First-principles data

We ran hybrid DFT (HSE06) on In3B2AsSb4 (R3m) and found that its formation energy is 0.23 eV/atom.
We ran BEEF-vdW on Pb2Se3S (Fmm2) (remark: without LO-TO splitting) and found that its highest Γ-point phonon frequency is 348 cm⁻¹.
We ran DFT (r2SCAN) on ZnSc2SSe3 (P1) and found that its average electron effective mass is 1.23 mₑ.
We ran MS-PBEl on CaLaAuGa (F-43m) and found that its average volume per atom is 25.6 Å³ per atom.
We ran rev-vdW-DF2 on BTeF (P3m1) and found that its K_0 is 29 GPa.
When NbVMo (P3m1) is calculated with DFT-PBEsol, the lowest zone-center optical phonon frequency (negative if imaginary) is 194.9 cm⁻¹, the ρ_ab (phonon-limited, 300 K) is 11.89 μΩ·cm, the 300 K lattice-scattering resistivity along c is 11.95 μΩ·cm, the λ_e-ph is 0.527 and the electron mean free path (EMFP) at room temperature is 5.442 nm.
We ran DFT (r2SCAN) on In4Ga3P3As4 (R3m) and found that its cell parameter a is 4.123 Å, its lattice parameter c is 70.95 Å, its theoretical density is 5.061 g/cm^3, its average nearest-neighbor distance is 2.481 Å, its distance from arsenic to the closest atom in its first coordination shell is 2.443 Å and its largest As–ligand distance in the first coordination shell is 2.644 Å.
When Ca4BiTe2Br (I4/mmm) (at 1.5 GPa) is calculated with DFT (LDA), the lowest zone-center optical phonon frequency (negative if imaginary) is 52.99 cm⁻¹.
When Al3P2As (I-4m2) is calculated with DFT (LDA), the directional harmonic mean hole mass ⟨1/m_h*⟩⁻¹ is 0.307 mₑ, the Hill shear modulus is 47.05 GPa, the polycrystalline Young's modulus (Hill) is 118.9 GPa, the elastic stiffness coefficient c11 is 155.9 GPa and the elastic stiffness coefficient c12 is 33.39 GPa.
When BeCd2ZnTe4 (R3m) is calculated with r2SCAN+D3(BJ), the directional harmonic mean hole mass ⟨1/m_h*⟩⁻¹ is 0.277 mₑ.
When Pb4MgS3Se2 (I4mm) is calculated with DFT-PBEsol, the average volume per atom is 25.4 Å³ per atom.
When RuAgZn2 (P4/mmm) is calculated with hybrid DFT (HSE06) (remark: without LO-TO splitting), the highest Γ-point phonon frequency is 227 cm⁻¹.
We ran DFT (r2SCAN) on ZrPtCu2 (P4/mmm) (remark: doubtful) and found that its average v_F is 2.882 10⁵ m/s.
When Mg4LaY (F-43m) (-4.5% biaxial (110) strain at constant perpendicular cell length) is calculated with PET-MAD-S 1.6 (machine-learned potential) (remark: without LO-TO splitting), the highest Γ-point phonon frequency is 363 cm⁻¹.
We ran TASK on NaTe (P63/mmc) and found that its calculated energy band gap is 0.00 eV.
When ZrHfS3Se (P3m1) is calculated with rVV10, the formation energy is -1.60 eV/atom.